Calculated properties

Within r2SCAN-D4/SMD//B3LYP-D4, the wet-etch step in which aqueous HF2⁻ and NH4⁺ together break the Ta-O bond of the Ta2O5 model TaO(OH)2-OTaO(OH)2 (3 further explicit waters, etchant at 1 mol/L, its parts already together, a path on which the metal first binds the new group) (remark: this method missed its lab check; rough, as its top isn't a saddle; the metal has fewer neighbors than in many solids, so may react far more easily than its film; the metal may hold too few waters; ωB97M-V's barriers on metals are below measured ones; forms with a further bridge, which can be much lower, were left out) is found to have a decadic logarithm of the Eyring–Polanyi rate per bond in s⁻¹ at 25 °C with the pre-formed etchant complex at 1 mol dm⁻³ of 1.5.

Within ωB97M-V/C-PCM//B3LYP-D4, the aqueous oxidation of the Si-Si bond of SiH(SiH3)2-SiH3 (a cluster model of silicon) by HO2⁻ (2 further explicit waters, etchant at 1 mol/L, multistep oxidation) (remark: this method missed its lab check; the change with temperature is unreliable) is found to have a log10 of the Eyring rate constant per bond (s⁻¹) at 80 °C and 1 M etchant of 4.9.

Si(OSiH3)2(SiH3)-H + OH⁻ + N(CH3)4⁺ (aq), Si-H bond cleavage (Si native oxide cluster model) (3 further explicit waters, etchant at 1 mol/L, its parts already together, associative path) was studied in r2SCAN-D4/SMD//B3LYP-D4 (remark: this method missed its lab check; the change with temperature is unreliable), where its decadic logarithm of the Eyring–Polanyi rate per bond in s⁻¹ at 80 °C with the pre-formed etchant complex at 1 mol dm⁻³ equals 6.7.

Si-Ge bond oxidation in an aqueous medium with Cl2 as the oxidizing agent (SiGe represented by a SiH2(GeH3)-GeH3 cluster) (3 further explicit waters, etchant at 1 mol/L, one-step oxidation) was studied in ωB97M-V/C-PCM//B3LYP-D4 (remark: this method missed its lab check; the change with temperature is unreliable; ωB97M-V's barriers for Ge and SiGe are far above those from measured etch rates), where its log10 of the Eyring rate constant per bond (s⁻¹) at 80 °C and 1 M etchant equals -8.0.